Simulation summary

| compound | system | method | remark | ΔG‡ at 80 °C (maximum rise in G from the reactants or any prior minimum) [kJ mol⁻¹] | log₁₀(k_TST/s⁻¹) per bond (80 °C, [preassociated etchant] = 1 M) |
|---|---|---|---|---|---|
| the aqueous cleavage of the In-O bond of In(OH)2(H2O)-OSn(OH)3 (a cluster model of an oxide of In, Ga, Zn or Sn, such as IGZO or ITO) by HCl | 3 further explicit waters, etchant at 1 mol/L, its parts already together, a path on which the metal first binds the new group | ωB97M-V/SMD//B3LYP-D4 | this method missed its lab check; the change with temperature is unreliable; the metal has fewer neighbors than in many solids, so may react far more easily than its film; the metal may hold too few waters; ωB97M-V's barriers on metals are below measured ones; forms with a further bridge, which can be much lower, were left out | 49.0 | 5.6 |